r²SCAN predicts that the Dy-Co-Ga compound DyCoGa5 (P4/mmm) has a ρλ along the worst axis of 28.6 ×10⁻¹⁶ Ω m².

r²SCAN+rVV10 gives PtAuInTe3 (platinum gold indium telluride) (Cmcm) a ρλ along the worst axis of 25.9 ×10⁻¹⁶ Ω m².